Calculated properties

formula, space group, case, method, remark, result
germanium selenide (GeSe), -, "atomically thin sheet, +2% in-plane uniaxial strain perpendicular to the shortest lattice vector", r²SCAN, -, E_vac − E_CBM 3.3 eV
SrPb3S2Se2, "R-3m, #166", -, PBE, -, electron effective mass m* 0.18 m₀
Zr3SiO8, "Immm, #71", -, rigid-ion Morse (force field), -, mean atomic volume 12 A^3/atom
Mn2PI, "R-3m, #166", with the lattice vectors of Mn2PBr, r²SCAN, -, DOS within ~0.2 eV of EF 0.473 states/eV per atom; mean Fermi velocity ⟨vF⟩ 3.354 10⁵ m/s; electron spin polarization in an energy window around EF 48.81 %; largest atomic spin magnetic moment 3.035 μB
GeC, R-3m, -, PBE+D3, -, mean atomic volume 17 A^3/atom
GeBi2Sb2Te7, "P3m1, #156", "(0001) biaxial strain, ε∥ = +2%, ε⊥ = 0", rev-vdW-DF2, doubtful: the gap is so narrow that the bands may be inverted, electron effective mass m* 0.12 m₀
Ni4AlAs3, "P-6m2, #187", under uniaxial strain of -1.5% in the [0001] direction, PBEsol, -, a-axis lattice constant 3.628 Å; unit-cell parameter c 9.602 Å; density 7.380 g/cm3; nearest-neighbor distance averaged over all atoms 2.379 Å; d_min(Ni–first shell) 2.356 Å; distance from Ni to its farthest first-shell neighbor 2.468 Å
CoCu2, I4/mmm, +1.2% shear strain between [001] and [100], PBEsol, -, nearest-neighbor distance averaged over all atoms 2.452 Å; d_min(Co–first shell) 2.452 Å; distance from Co to its farthest first-shell neighbor 2.525 Å
ordered Sn0.25Si0.75O2, "P1, #1", -, r²SCAN, -, mean atomic volume 19 A^3/atom
tantalum disilicide (TaSi2), "P6/mmm, #191", -, PW91, doubtful, DOS within ~0.2 eV of EF 0.398 states/eV per atom; mean Fermi velocity ⟨vF⟩ 9.070 10⁵ m/s
TiSSe, "P-3m1, #164", "+2% [1-100] uniaxial strain, lateral dimensions fixed", PBE+D3(BJ), -, DOS within ~0.2 eV of EF 0.273 states/eV per atom; E_strained − E_unstrained 2.751 meV per atom; uniaxial tensile stress (negative in compression) 2.572 GPa
MgZn5S6, "Cm, #8", under uniaxial strain of +1% in the [001] direction, PET-MAD-S 1.6+D3(BJ) (machine-learned potential), -, mean atomic volume 20 A^3/atom
YBiV2O8, I-4, -, MACE-MPA-0 (machine-learned potential), -, G_VRH 50.59 GPa; Hill Young's modulus EH 134.9 GPa; elastic stiffness coefficient c11 213.1 GPa; elastic stiffness coefficient c12 111.7 GPa; elastic stiffness coefficient c13 94.99 GPa; elastic stiffness coefficient c33 187.4 GPa
In3PAsSb, Imm2, -, PET-OMat-S (machine-learned potential), -, B0 46 GPa
In3NPAs, "P3m1, #156", -, PET-OMAD-S (machine-learned potential), -, lowest zone-center optical phonon frequency (negative if imaginary) 37.14 cm⁻¹
Cu2IrGa, "Fm-3m, #225", P = 5 GPa, TPSS, -, DOS within ~0.2 eV of EF 0.432 states/eV per atom; mean Fermi velocity ⟨vF⟩ 7.031 10⁵ m/s